Relaxed structures from a DFT study of these cases:
- hydridodimethylaluminium adsorbed on a full inhibitor layer of (dimethylamino)trimethylsilane (bound by SiMe3(NMe2) + H* → SiC3H9* + C2H7N; 2.8 per nm²) on amorphous SiO2 with 4.1 OH per nm²
- the reaction AlHMe2 → AlC2H6* + H* (AlHMe2 = hydridodimethylaluminium) at a full inhibitor layer of (dimethylamino)trimethylsilane (bound by SiMe3(NMe2) + H* → SiC3H9* + C2H7N; 2.8 per nm²) on amorphous SiO2 with 4.1 OH per nm²
- the reaction O-H* + AlHMe2 → O-AlHMe* + CH4 (AlHMe2 = hydridodimethylaluminium) at a full inhibitor layer of (dimethylamino)trimethylsilane (bound by SiMe3(NMe2) + H* → SiC3H9* + C2H7N; 2.8 per nm²) on amorphous SiO2 with 4.1 OH per nm²
- the reaction O-[C3H9Si]* + AlHMe2 → O-AlHMe* + [C3H9Si]Me (AlHMe2 = hydridodimethylaluminium) at a full inhibitor layer of (dimethylamino)trimethylsilane (bound by SiMe3(NMe2) + H* → SiC3H9* + C2H7N; 2.8 per nm²) on amorphous SiO2 with 4.1 OH per nm²
- hydridodimethylaluminium adsorbed on a full inhibitor layer of (dimethylamino)trimethylsilane (bound by SiMe3(NMe2) + H* → SiC3H9* + C2H7N; 2.8 per nm²), less one molecule per cell, on amorphous SiO2 with 4.1 OH per nm²
- the reaction O-H* + AlHMe2 → O-AlHMe* + CH4 (AlHMe2 = hydridodimethylaluminium) at a full inhibitor layer of (dimethylamino)trimethylsilane (bound by SiMe3(NMe2) + H* → SiC3H9* + C2H7N; 2.8 per nm²), less one molecule per cell, on amorphous SiO2 with 4.1 OH per nm²
- the reaction AlHMe2 → AlC2H6* + H* (AlHMe2 = hydridodimethylaluminium) at a full inhibitor layer of (dimethylamino)trimethylsilane (bound by SiMe3(NMe2) + H* → SiC3H9* + C2H7N; 2.8 per nm²), less one molecule per cell, on amorphous SiO2 with 4.1 OH per nm²
- the reaction O-[C3H9Si]* + AlHMe2 → O-AlHMe* + [C3H9Si]Me (AlHMe2 = hydridodimethylaluminium) at a full inhibitor layer of (dimethylamino)trimethylsilane (bound by SiMe3(NMe2) + H* → SiC3H9* + C2H7N; 2.8 per nm²), less one molecule per cell, on amorphous SiO2 with 4.1 OH per nm²

They can include metastable forms and reference structures, such as a clean host or a free molecule. Learned potentials proposed many of the starting structures, and made any amorphous part.

A slab (AlC7H31O60Si31), relaxed in r2SCAN+rVV10 with the first 34 atoms held:
130
Lattice="12.0481 0 0 -0.1842 12.0409 0 0 0 27.5" pbc="T T F"
H 6.495 8.504 6
H 1.397 2.37 6.221
H 5.891 4.253 6.189
H 11.44 11.547 6.235
O 0.269 11.591 6.618
O 0.771 2.226 6.933
O 8.161 3.645 7.092
H 10.633 4.226 7.212
Si 6.606 3.958 7.436
Si 6.571 8.685 7.449
Si 0.771 0.764 7.654
O 7.192 10.182 7.743
H 2.94 4.14 7.884
Si 9.444 3.98 8.027
O 5.941 2.668 8.148
O 7.549 7.546 8.092
O 5.076 8.57 8.086
O 2.237 0.405 8.21
O 6.488 5.182 8.481
O 9.145 0.083 8.704
O 11.695 0.874 8.784
O 9.067 5.368 8.81
O 3.884 10.753 8.875
O 9.703 2.679 8.951
Si 7.654 6.183 8.968
Si 7.948 10.878 9
Si 3.326 0.06 9.347
Si 10.2 1.178 9.301
Si 4.285 9.267 9.312
O 8.806 9.659 9.647
O 2.968 8.441 9.835
O 6.863 11.426 10.101
O 5.329 9.28 10.562
O 2.308 11.819 10.685
Si 3.019 4.291 9.315
O 3.044 5.888 9.43
Si 5.346 2.514 9.65
O 4.465 1.162 9.653
O 4.38 3.748 9.988
O 1.808 3.559 10.097
O 7.293 6.439 10.52
Si 2.85 7.011 10.54
O 6.516 2.616 10.759
O 10.333 1.117 10.902
O 1.375 6.766 11.174
Si 9.173 9.502 11.247
O 11.73 3.323 11.461
O 8.996 3.234 11.631
Si 1.299 3.304 11.618
O 4.115 7.029 11.574
O 8.989 7.969 11.713
O 10.597 10.078 11.7
Si 7.076 11.498 11.722
Si 10.42 2.454 11.826
Si 7.594 2.472 11.944
Si 7.659 7.073 11.945
Si 4.954 8.395 11.914
Si 1.973 0.266 12.136
O 7.899 0.888 12.079
O 8.114 10.348 12.11
O 1.917 1.902 12.183
O 0.309 11.771 12.41
O 1.763 4.582 12.539
O 6.39 7.943 12.527
Si 1.177 6.101 12.643
O 5.853 11.263 12.761
O 3.991 9.234 12.895
Si 11.317 10.709 13.018
O 7.976 5.959 13.07
O 10.6 2.042 13.345
O 11.724 5.994 13.259
O 2.717 11.58 13.255
O 7.092 2.912 13.42
O 1.873 7.247 13.573
O -0.009 9.399 13.68
Si 3.32 10.25 13.969
O 10.402 11.554 14.088
H 4.296 3.557 14.334
Si 1.067 8.414 14.402
Si 5.882 11.354 14.408
Si 10.264 1.067 14.584
H 5.084 5.114 14.627
Si 8.307 6.194 14.645
O 6.081 0.881 14.778
Si 7.234 2.004 14.775
Si 11.254 6.321 14.785
O 9.762 6.913 14.753
H 6.704 7.73 14.771
O 8.671 1.28 14.908
O 2.239 9.429 14.878
H 1.238 3.214 14.974
O 4.484 10.751 14.956
C 4.505 4.313 15.095
O 7.085 10.563 15.115
O 7.145 7.08 15.33
H 3.542 4.729 15.403
O 0.191 7.459 15.424
O 8.569 4.846 15.5
O 11.168 4.871 15.627
O 11.117 1.646 15.799
H 7.872 4.198 15.781
H 10.19 4.717 15.785
O 6.885 2.991 16.022
Al 0.09 3.068 16.065
H 9.304 8.755 16.145
H 9.955 10.367 16.437
H 4.212 1.401 16.599
Si 5.382 3.585 16.563
Si 7.509 10.363 16.734
C 9.214 9.639 16.775
H 6.079 8.335 17.043
C 4.394 2.205 17.314
H 8.525 0.599 17.382
H 6.377 5.701 17.384
H 6.762 0.506 17.502
C 6.224 9.288 17.549
H 3.423 2.599 17.627
H 5.262 9.805 17.591
C 7.506 11.991 17.647
C 5.823 4.87 17.826
H 9.473 9.352 17.798
C 0.404 3.35 17.966
H 4.879 1.783 18.197
H 1.022 4.232 18.162
H 4.917 5.283 18.276
H 0.909 2.491 18.42
H 11.518 3.486 18.519
H 6.426 4.442 18.63
H 6.528 9.073 18.578
H 7.583 11.772 18.716
